Relaxed structures from a DFT study of these cases:
- (tert-butylimido)tris(dimethylamido)tantalum adsorbed on a full inhibitor layer of butanethiol (bound by BuSH → C4H9S* + ½ H2; 6.1 per nm²) on bare W(110)
- the reaction Ta(NtBu)(NMe2)3 → C10H26N4Ta* + H* (by C-H scission; Ta(NtBu)(NMe2)3 = (tert-butylimido)tris(dimethylamido)tantalum) at a full inhibitor layer of butanethiol (bound by BuSH → C4H9S* + ½ H2; 6.1 per nm²) on bare W(110)
- the reaction Ta(NtBu)(NMe2)3 → Ta(NtBu)(NMe2)2* + NMe2* (Ta(NtBu)(NMe2)3 = (tert-butylimido)tris(dimethylamido)tantalum) at a full inhibitor layer of butanethiol (bound by BuSH → C4H9S* + ½ H2; 6.1 per nm²) on bare W(110)
- the reaction [C4H9S]* + Ta(NtBu)(NMe2)3 → NMe2* + [C4H9S]Ta(NtBu)(NMe2)2 (Ta(NtBu)(NMe2)3 = (tert-butylimido)tris(dimethylamido)tantalum) at a full inhibitor layer of butanethiol (bound by BuSH → C4H9S* + ½ H2; 6.1 per nm²) on bare W(110)
- (tert-butylimido)tris(dimethylamido)tantalum adsorbed on a full inhibitor layer of butanethiol (bound by BuSH → C4H9S* + ½ H2; 6.1 per nm²), less one molecule per cell, on bare W(110)
- the reaction Ta(NtBu)(NMe2)3 → C10H26N4Ta* + H* (by C-H scission; Ta(NtBu)(NMe2)3 = (tert-butylimido)tris(dimethylamido)tantalum) at a full inhibitor layer of butanethiol (bound by BuSH → C4H9S* + ½ H2; 6.1 per nm²), less one molecule per cell, on bare W(110)
- the reaction [C4H9S]* + Ta(NtBu)(NMe2)3 → NMe2* + [C4H9S]Ta(NtBu)(NMe2)2 (Ta(NtBu)(NMe2)3 = (tert-butylimido)tris(dimethylamido)tantalum) at a full inhibitor layer of butanethiol (bound by BuSH → C4H9S* + ½ H2; 6.1 per nm²), less one molecule per cell, on bare W(110)
- the reaction Ta(NtBu)(NMe2)3 → Ta(NtBu)(NMe2)2* + NMe2* (Ta(NtBu)(NMe2)3 = (tert-butylimido)tris(dimethylamido)tantalum) at a full inhibitor layer of butanethiol (bound by BuSH → C4H9S* + ½ H2; 6.1 per nm²), less one molecule per cell, on bare W(110)

They can include metastable forms and reference structures, such as a clean host or a free molecule. Learned potentials proposed many of the starting structures, and made any amorphous part.

A slab (C42H99N4S8TaW84), relaxed in r2SCAN+rVV10 with the first 42 atoms held:
238
Lattice="12.9382 0 0 -5.9863 11.47 0 0 0 35" pbc="T T F"
W 3.862 0.273 6
W 11.586 0.819 6
W 6.373 1.365 6
W 1.159 1.912 6
W 8.883 2.458 6
W 3.669 3.004 6
W -1.545 3.55 6
W 6.179 4.096 6
W 0.965 4.643 6
W 8.69 5.189 6
W 3.476 5.735 6
W -1.738 6.281 6
W 5.986 6.827 6
W 0.772 7.374 6
W 8.497 7.92 6
W 3.283 8.466 6
W -1.931 9.012 6
W 5.793 9.558 6
W 0.579 10.104 6
W -4.635 10.651 6
W 3.09 11.197 6
W 0 0 8.235
W 7.724 0.546 8.235
W 2.51 1.092 8.235
W 10.235 1.639 8.235
W 5.021 2.185 8.235
W -0.193 2.731 8.235
W 7.531 3.277 8.235
W 2.317 3.823 8.235
W 10.042 4.37 8.235
W 4.828 4.916 8.235
W -0.386 5.462 8.235
W 7.338 6.008 8.235
W 2.124 6.554 8.235
W -3.09 7.101 8.235
W 4.635 7.647 8.235
W -0.579 8.193 8.235
W 7.145 8.739 8.235
W 1.931 9.285 8.235
W -3.283 9.832 8.235
W 4.441 10.378 8.235
W -0.772 10.924 8.235
W 3.857 0.275 10.455
W 11.583 0.815 10.486
W 6.377 1.357 10.459
W 1.168 1.913 10.491
W 8.883 2.465 10.464
W 3.682 3.002 10.456
W -1.547 3.559 10.49
W 6.171 4.102 10.459
W 0.957 4.629 10.481
W 8.694 5.185 10.454
W 3.465 5.728 10.496
W -1.746 6.291 10.456
W 5.982 6.825 10.464
W 0.771 7.361 10.497
W 8.487 7.919 10.459
W 3.278 8.459 10.452
W -1.921 9.007 10.459
W 5.8 9.567 10.486
W 0.579 10.1 10.465
W -4.628 10.654 10.463
W 3.094 11.207 10.486
W 7.71 0.553 12.616
W 2.513 1.081 12.622
W 5.018 2.17 12.643
W -0.225 2.677 12.603
W 7.512 3.271 12.643
W 10.031 4.367 12.624
W 4.827 4.93 12.647
W 7.338 5.994 12.645
W 2.164 6.621 12.615
W -3.102 7.091 12.642
W -0.567 8.198 12.649
W 7.158 8.73 12.616
W -3.278 9.81 12.641
W 4.413 10.33 12.621
W -0.785 10.918 12.647
W 4.632 7.627 12.687
W 1.914 9.274 12.688
W 10.207 1.631 12.769
W 2.342 3.802 12.768
W -0.416 5.474 12.768
W 6.959 11.441 12.77
S 0.588 4.019 14.403
S 11.176 0.142 14.503
S 9.049 3.136 14.546
S 4.121 3.464 14.52
S -1.547 6.887 14.524
S 6.372 7.261 14.484
S 0.787 10.647 14.487
S -4.121 11.099 14.541
H 3.798 0.448 15.73
H 6.649 1.255 15.691
H 8.273 8.077 15.709
H 5.852 4.56 15.799
H 8.839 5.206 15.77
H -1.364 8.936 15.79
H 4.616 8.968 15.838
H 3.134 9.858 15.808
C 7.164 0.319 15.929
H 8.24 0.505 15.913
C 7.203 8.127 15.931
H 6.894 9.175 15.903
C 2.73 0.482 15.969
H 2.411 1.527 15.959
C 9.381 4.282 15.995
C 4.79 4.399 16.006
H 10.452 4.503 15.989
H 4.281 5.366 16.009
C -1.019 7.92 16.001
H 0.074 7.913 15.995
C 0.654 4.14 16.247
C 4.854 11.056 16.268
C 4.075 9.763 16.359
H 1.717 4.185 16.495
H 0.192 5.1 16.488
H 0.408 2.034 16.596
H -1.09 2.931 16.583
H 10.313 0.429 16.726
H 5.845 10.985 16.729
C -0.048 2.977 16.918
H 5.029 2.613 17.165
H 7.849 3.436 17.233
H 7.194 6.409 17.214
H -2.702 7.358 17.209
C 6.827 7.443 17.228
H -3.233 10.219 17.234
H -0.377 11.04 17.199
C 0.712 11.168 17.229
C 4.557 3.598 17.27
C 8.93 3.618 17.281
C -1.607 7.36 17.28
H 5.736 7.372 17.302
H 1.129 10.16 17.326
C -3.602 11.252 17.268
H 9.395 2.627 17.362
H 3.485 3.401 17.394
H -1.314 6.31 17.399
H 3.57 7.226 17.397
H 2.061 8.119 17.355
H -4.693 11.175 17.366
C 3.793 9.349 17.798
C 3.019 8.039 17.877
H 3.224 10.138 18.302
H 4.03 0.631 18.362
H 6.67 1.532 18.36
C 0.011 3.095 18.439
H 6.162 4.458 18.414
H 8.831 5.434 18.436
H 8.457 8.205 18.415
H -1.486 9.187 18.41
H 7.027 9.208 18.442
H 4.733 9.256 18.356
C 2.95 0.504 18.486
C 7.088 0.524 18.451
H 8.176 0.657 18.464
H 2.537 1.518 18.518
C 5.085 4.29 18.523
C 9.27 4.434 18.524
C -1.167 8.144 18.513
H -0.072 8.17 18.548
C 7.363 8.164 18.46
H 10.354 4.59 18.559
H 4.636 5.286 18.61
H -0.449 4.042 18.747
H 11.207 1.869 18.835
H 1.058 3.155 18.76
H -0.209 0.981 18.862
H 2.83 7.758 18.915
C -0.68 1.931 19.133
H 5.204 2.471 19.707
C 4.805 3.486 19.787
H 7.723 3.635 19.827
C 8.807 3.774 19.817
H 7.242 6.456 19.792
H -2.801 7.504 19.799
H 5.82 7.501 19.836
C 6.912 7.499 19.752
C -1.708 7.557 19.811
H -2.915 10.253 19.808
H -0.442 11.245 19.785
C -3.333 11.262 19.798
C 0.645 11.349 19.753
H 9.263 2.787 19.938
H 1.068 10.345 19.851
H 3.73 3.4 19.966
H -1.332 6.542 19.967
H -4.41 11.169 19.955
H 4.35 11.063 20.078
H -0.644 2.024 20.22
H 2.735 6.017 20.232
H 6.936 0.466 20.623
H 1.196 7.919 20.568
H 7.305 8.01 20.632
H 3.067 0.335 20.651
H 5.254 3.948 20.668
H 9.073 4.375 20.69
H -1.413 8.157 20.675
H 6.608 10.493 20.667
H 3.014 10.578 21.119
C 4.035 10.972 21.128
H 4.106 5.826 21.339
C 3.059 6.117 21.279
H 9.986 0.517 21.553
C 1.515 7.913 21.621
C 6.304 10.519 21.724
N 2.889 7.472 21.759
H 2.466 5.402 21.869
N 4.928 10.105 21.871
H 6.68 5.596 21.952
H 1.377 8.928 22.008
H 12.44 0.081 22.078
H 0.823 7.259 22.171
H 6.964 9.863 22.291
H 8.089 7.577 22.672
Ta 4.157 8.557 22.871
C 6.533 5.349 23.005
H 5.58 4.827 23.11
H 7.335 4.675 23.319
N 5.484 7.499 23.394
H 2.333 10.763 23.356
C 7.886 7.336 23.717
C 6.531 6.629 23.85
H 8.693 6.698 24.086
H 7.884 8.263 24.293
C 2.353 10.379 24.381
N 3.199 9.206 24.493
H 1.316 10.158 24.672
H 2.713 11.196 25.023
C 6.291 6.268 25.321
H 5.324 5.776 25.436
H 7.07 5.595 25.687
H 6.296 7.17 25.936
H 3.904 7.847 25.915
C 3.268 8.727 25.857
H 2.271 8.46 26.233
H 3.676 9.496 26.53
